DFT results

crystal & space group & system & method & result \\
\hline
NASICON-type CaO24P6Zr4 & - & - & r²SCAN+rVV10 & incompressibility 70 GPa \\
orthorhombic IrO3Sr2 & Immm, #71 & - & r2SCAN meta-GGA & incompressibility 121 GPa \\
monoclinic Ag2CdSe2SiTe2 & C2, #5 & - & r2SCAN meta-GGA & total magnetic moment per atom 0.0 Bohr magnetons per atom \\
Tm3S4 & Cmmm & - & r2SCAN meta-GGA & V/N 23 Å^3/atom \\
orthorhombic BaCe2O4 & Pnma, #62 & (001) surface & r2SCAN meta-GGA & r2SCAN molecular adsorption energy of NH3 -0.79 eV \\
TiPd5Si & P4/mmm & - & DFT (PBEsol) & electrical resistivity due to phonon scattering at 300 K along the least resistive direction 24.13 micro-ohm cm; ρ_max/ρ_min over crystal directions 1.05; phonon-limited electrical resistivity at 77 K from the Ziman formula 3.42 micro-ohm cm; phonon-limited TCR at 300 K 0.372 % per K; Drude transport lifetime τ_tr at T = 300 K 27.1 fs; PBEsol plasma energy 2.69 eV \\
Mg2ZnS3 & Cmc21 & - & r²SCAN+rVV10 & hole effective mass in the lightest direction 0.80 mₑ; highest hole effective mass in any crystal direction 2.37 mₑ; absolute VBM offset between spin channels 0.00 eV; VB1–VB2 splitting at the VBM 0.04 eV \\
monoclinic LiLuO8W2 & P2/c, #13 & - & r2SCAN meta-GGA & density 7.89 g/cm^3; energy above the convex hull of competing phases -25 meV/atom; cohesive energy of the solid 6.45 eV atom⁻¹ \\
tetragonal HoIn6Ni4 & I-42m, #121 & - & r2SCAN meta-GGA & ΔH_f -0.3 eV atom⁻¹ \\
hexagonal Ti35V & P-6m2, #187 & - & r2SCAN meta-GGA & maximum atomic magnetic moment μ_max 1.75 Bohr magnetons; saturation magnetisation μ_0M_s 0.00 T; abs(P(E_F)) 0.00 %; ferromagnetic stabilization energy relative to the lowest competing magnetic order -11 meV per magnetic atom \\
tetragonal Ga2O6Sr3 & I4/mmm, #139 & - & the study of doping limits (r²SCAN, against HSE06's band edges) & n-type Fermi-level pinning position below the conduction band edge -0.06 eV; Fermi-level limit for hole doping, measured upward from the top of the valence band 0.83 eV \\
orthorhombic LaLuO3 & - & - & r²SCAN+U ΔSCF, scaled to measurement & estimated position of the lowest-energy 4f–5d absorption of trivalent cerium 3.84 eV \\